First-principles data

CoAsO4 (Imma), (110) surface, 10.0 Å film; DFT (LDA); ionization potential 6.31 eV
tetragonal Co3Mo (I4/mmm), neutral molybdenum vacancy, 32-atom cell; PBEsol+DMFT; largest lasting moment of a d shell in the paramagnet 0.677 μB; largest instantaneous moment of a d shell 1.775 μB
monoclinic Bi4Ti(001) surface (C2/c), 9.0 Å film; PET-MAD-S 1.6 (machine-learned potential); surface energy 0.46 J/m²
tetragonal Al3In3N8Y2 (P-4), neutral yttrium vacancy (site 2 of 2), 32-atom cell; r2SCAN+SOC; net spin moment of the cell 3 μB; largest spin moment on one atom 0.498 μB; largest orbital moment on one atom, in size 0.001 μB